1. NaCdSb (space group Pnma): r2SCAN theoretical max. energy gap near E_F 0.403 eV, theoretical energy of the lowest unoccupied state relative to the highest occupied state 0.403 eV
2. HZO (space group I41/a): HSE06@PBE theoretical max. energy gap near E_F 6.308 eV, theoretical energy of the lowest unoccupied state relative to the highest occupied state 6.308 eV
3. Hf2ZrTiO8 (space group Pm): PBE theoretical max. energy gap near E_F 3.361 eV, theoretical energy of the lowest unoccupied state relative to the highest occupied state 3.361 eV
4. high-temperature clinoenstatite (magnesium metasilicate) (space group C2/c), N substitutional on O (3-fold site), 4.17% N doping: HSE06@PBE (remark: doubtful) theoretical max. energy gap near E_F 3.131 eV [observed: undoped MgSiO3 (enstatite, Pbca): band gap = 8.8 eV (300 K, normal-incidence specular reflectance)]
5. boron nitride (space group I-4m2), neutral N vacancy, 32-atom supercell at -2% (001) epitaxial strain: HSE06 theoretical max. energy gap near E_F 2.770 eV, theoretical energy of the lowest unoccupied state relative to the highest occupied state 1.236 eV, cell spin magnetic moment 1 μ_B, largest on-site spin moment 0.119 μ_B [observed: undoped BN (phase not stated): band gap = 6.4 eV (300 K, indirect)]
6. ZrSeS2, vanadium substitutional on Zr (next to 4 S and 4 Se) in a sheet, 1 in every 8 substituted: PBEsol theoretical max. energy gap near E_F 0.315 eV, theoretical energy of the lowest unoccupied state relative to the highest occupied state 0.315 eV
7. ScIn2AlO6 (space group R3): r2SCAN theoretical max. energy gap near E_F 3.564 eV, theoretical energy of the lowest unoccupied state relative to the highest occupied state 3.564 eV
8. Zn4SSe3 (space group Cm): r2SCAN theoretical max. energy gap near E_F 2.024 eV, theoretical energy of the lowest unoccupied state relative to the highest occupied state 2.024 eV